{"formula": "RhPtLaGe2", "sg": "P4/nmm", "xc": "PBEsol", "elastic stiffness constant C33 [GPa]": 189.8, "elastic stiffness constant C44 [GPa]": 66.21, "Voigt-Reuss-Hill Poisson ratio ν_VRH": 0.330, "longitudinal sound velocity v_l (polycrystalline) [km s⁻¹]": 4.581, "aggregate shear-wave velocity V_S [km s⁻¹]": 2.305, "θ_D from the mean sound velocity [K]": 290.5}
{"formula": "Zn8Ag3Sr3", "sg": "C2/m", "case": "gallium on the zinc site (5-fold site), 1 in every 16 substituted", "xc": "r²SCAN+D4", "remark": "doubtful: it includes the strain energy of another functional's geometry", "energy of substitution [eV]": -0.41}